Crystal & Symmetry & Case & Theory & Remark & Result \\
\hline
hexagonal magnesium diboride & - & - & r2SCAN + Boltzmann transport with electron-phonon scattering & this method missed its lab check on Hall coefficients for a constant mean free path & weak-field ordinary Hall coefficient at 295 K with the magnetic field along the a axis -0.458 ×10⁻¹⁰ m³/C; ordinary weak-field Hall coefficient at 295 K with the field along the c axis (negative for electron-like carriers) 1.69 ×10⁻¹⁰ m³/C; low-field ordinary Hall constant at 295 K, averaged over field directions (positive if hole-like) 0.258 ×10⁻¹⁰ m³/C; Hall mobility μH limited by electron-phonon scattering (T = 295 K, from orientationally averaged quantities) 4.1 cm²/Vs \\
Pt₃Ge₂ & Cmcm & r2SCAN structure, axes a < c < b & r2SCAN + spin-orbit coupling + Boltzmann transport with a constant mean free path & the same calculation in r2SCAN missed its lab check; a component's sign depends on the scattering that is assumed & weak-field ordinary Hall coefficient at 295 K with the magnetic field along the a axis -0.121 ×10⁻¹⁰ m³/C; normal Hall coefficient at 295 K (low field along b, negative for n-type conduction) -0.670 ×10⁻¹⁰ m³/C; ordinary weak-field Hall coefficient at 295 K with the field along the c axis (negative for electron-like carriers) -1.31 ×10⁻¹⁰ m³/C; low-field ordinary Hall constant at 295 K, averaged over field directions (positive if hole-like) -0.700 ×10⁻¹⁰ m³/C \\
ScNi₂ & Fd3̄m & r2SCAN structure & HSE06 + Boltzmann transport with a constant mean free path & the same calculation in r2SCAN missed its lab check & ordinary RH (295 K, B → 0) -1.99 ×10⁻¹⁰ m³/C \\
LuNiP & P6₃/mmc & r2SCAN structure & PBEsol + Boltzmann transport with a constant mean free path & the same calculation in r2SCAN missed its lab check & weak-field ordinary Hall coefficient at 295 K with the magnetic field along the a axis -2.11 ×10⁻¹⁰ m³/C; ordinary weak-field Hall coefficient at 295 K with the field along the c axis (negative for electron-like carriers) 7.99 ×10⁻¹⁰ m³/C; low-field ordinary Hall constant at 295 K, averaged over field directions (positive if hole-like) 1.26 ×10⁻¹⁰ m³/C \\
PdCd & P4/mmm & - & RPBE + Boltzmann transport with electron-phonon scattering & the same calculation in r2SCAN missed its lab check on Hall coefficients for a constant mean free path; the functionals disagree on the Hall coefficient's sign & weak-field ordinary Hall coefficient at 295 K with the magnetic field along the a axis -0.522 ×10⁻¹⁰ m³/C; ordinary weak-field Hall coefficient at 295 K with the field along the c axis (negative for electron-like carriers) 0.623 ×10⁻¹⁰ m³/C; low-field ordinary Hall constant at 295 K, averaged over field directions (positive if hole-like) -0.140 ×10⁻¹⁰ m³/C; Hall mobility μH limited by electron-phonon scattering (T = 295 K, from orientationally averaged quantities) 3.7 cm²/Vs \\
La3Al & Pm-3m & r2SCAN structure & HSE06 + Boltzmann transport with a constant mean free path & the same calculation in r2SCAN missed its lab check; the lattice has imaginary phonons at 295 K in one or more functionals & ordinary RH (295 K, B → 0) -0.299 ×10⁻¹⁰ m³/C \\
SrHgPb & P6₃mc & r2SCAN structure & r2SCAN + spin-orbit coupling + Boltzmann transport with a constant mean free path & the same calculation in r2SCAN missed its lab check & weak-field ordinary Hall coefficient at 295 K with the magnetic field along the a axis -61.7 ×10⁻¹⁰ m³/C; ordinary weak-field Hall coefficient at 295 K with the field along the c axis (negative for electron-like carriers) -57.3 ×10⁻¹⁰ m³/C; low-field ordinary Hall constant at 295 K, averaged over field directions (positive if hole-like) -60.2 ×10⁻¹⁰ m³/C \\
antiperovskite Ni₃InN & - & - & r2SCAN + Boltzmann transport with electron-phonon scattering & this method missed its lab check on Hall coefficients for a constant mean free path & ordinary RH (295 K, B → 0) 9.03 ×10⁻¹⁰ m³/C; 295 K carrier Hall mobility (phonon scattering only) 36 cm²/Vs \\